Calculated properties

At the r2SCAN+rVV10 level, pseudomorphic Ru on Pd(110) (remark: this method missed its lab check on wetting; the slab's magnetism may be an artefact) shows an energy change per atom on swapping the first monolayer with the substrate's outermost layer of -0.39 eV.